Formula; Symmetry; Case; Method; Remark; Result
amorphous InGaZnO4; -; reaction Zn-O + HBr → Zn-Br + H-O of one molecule with one Zn-O bond, at one 1.97 Å bond picked for a low product, with the attacked Zn bonded to 4 O, and the leaving O to 2 Zn and 2 In at angles of 84°, 113° and 166° to the bond; PBE0-D3(BJ) on r2SCAN+rVV10 geometries; a learned potential made the glass; calculated band gap Eg at Γ of the pristine host (no molecule present) 3.34 eV
surface reaction TaCl5_ad → TaCl4_ad + Cl_ad on Si-terminated TaSi2(10-12) in the presence of 17.7 coadsorbed Ta per nm²; -; 1.53 nm² cell; rev-vdW-DF2; "this method missed its lab check on clean surfaces' barriers; the layer has a lower arrangement that the search missed; the surface itself rearranges"; "saddle-point energy with respect to the gaseous reactant -5.93 eV; change in apparent activation energy relative to the clean surface, both measured from the gas phase -4.40 eV"
vanadium aluminum carbide (V2AlC); #194; vacancy-mediated migration of Ga, on Al's site, paired with a vacancy of Al; optB86b-vdW on r2SCAN geometries; "not checked against measurements; activation energies built on it missed their lab check"; "migration energy in the (001) plane 0.74 eV; highest transition-state energy among the impurity hops, referenced to the ground-state impurity–vacancy complex 0.60 eV"
adsorbed Pt(PF3)4 on Pt(111); -; -; r2SCAN+rVV10//rev-vdW-DF2; the same calculation in rev-vdW-DF2 missed its lab check on binding energies; "harmonic ΔG_ads at 200 °C, 10 Pa 0.50 eV; harmonic ΔG_ads at 300 °C, 10 Pa 0.77 eV; harmonic ΔG_ads at 400 °C, 10 Pa 1.03 eV"
zirconium nitride (ZrN); #225; under a constant hydrostatic pressure of 4 GPa, in tension along [111], other stresses relaxed, stress and strain counted from the hydrostatic state; r2SCAN meta-GGA; "not checked against measurements; approximate; only a few wavevectors were tested"; "ideal strength (true stress, limited by phonon instability) 64.3 GPa; tensile ε_eng at instability onset 20.1 %"
4H-silicon carbide; -; substitutional F impurity at the C site next to a substitutional vanadium impurity at the Si site, 4H polytype, charge +1, spin 3/2, on the hexagonal site of C and the quasi-cubic site of Si, about C1 symmetry, nucleus: F with 2 Si at 1.91 Å and 1 V at 2.05 Å, part of the defect, 2.05 Å from the atom with the most spin; PBEsol on HSE06 geometries; "this charge is never the stable one; a state with opposed spins is lower; the ground state is unsure"; integrated spin magnetization in the atom's Voronoi volume 0.148 electrons
tantalum (Ta); #229; random distribution of Re on the Ta sublattice, 12.0 per 100 lattice sites; DFT (PBEsol); -; "d_min(Re–Re) 2.76 Å; minimum Re–Ta nearest-neighbor distance 2.71 Å; d_min(Ta–Ta) 2.74 Å"
CF adsorbed on bare monoclinic HfO2(-111); -; coverage 0.76 per nm², intact; rev-vdW-DF2//r2SCAN+rVV10; "not checked against measurements; at best metastable, as a reacted form is lower in r2SCAN+rVV10; a bond of the surface opens"; adsorbate binding energy Eb (more negative = stronger binding) -2.48 eV
aqueous cleavage of the Si-O bond of Si(CH3)2-O in the ring Si(CH3)2O(SiH2O) (a cluster model of a low-k organosilicate) by F⁻; -; 3 further explicit waters, etchant at 1 mol/L, associative path; LC-ωPBE-D3(BJ)/SMD//B3LYP-D4; this method missed its lab check; "ΔG‡(25 °C, largest rise from reactants or any earlier minimum) 40.1 kJ/mol; log10 of the Eyring rate constant per bond (s⁻¹) at 25 °C and 1 M etchant 5.8"
gallium vacancy in the vicinity of the interface between a pseudomorphic Al0.5Ga0.5N layer and GaN(0001); -; 4.2 Å into the GaN from interface 2, the N face, (000-1), of GaN against Al0.5Ga0.5N, at a site bonded to 4 N, Fermi level at the VBM of GaN, against α-Ga; HISS; "one site in one model; a hybrid's energy for a metal is a doubtful reference; not checked against measurements"; "formation energy (q = 0) 7.96 eV; formation energy (q = -1) 9.77 eV; formation energy (q = -2) 12.04 eV; formation energy (q = -3) 14.74 eV"
bare Ge(100)-p(2×2), buckled-dimer reconstruction; -; "reaction SiH3* → SiH2* + H* (further dissociation; following SiH3(NiPr2) → SiH3* + NiPr2*; the grafted Si is bonded to one Ge of the surface), 1.28 nm² cell"; RPBE//r2SCAN+rVV10; "not checked against measurements; a state may be no true minimum"; energy of reaction 0.60 eV
cubic yttrium oxide; #206; Al–Zr defect pair (Al_Y–Zr_Y), charge +1, on the Y site with 6 O at 2.28 Å and the Y site with 6 O at 2.25 to 2.33 Å, atom: O with 1 Zr at 2.05 Å and 2 Y at 2.22 to 2.26 Å, 2.1 Å from the defect; r2SCAN meta-GGA; -; "ground-state Bader charge of O -1.40 e; Δq_Bader(O) relative to the pristine bulk 0.07 e"